Calculations on randomly distributed Al vacancies in Al3Li (Pm-3m) (5.8 per 100 lattice sites, or 8% of the Al sites) with PBEsol yield a shortest Li–Li distance of 3.55 Å, a shortest Li–Al distance of 2.72 Å and a shortest Al–Al distance of 2.72 Å.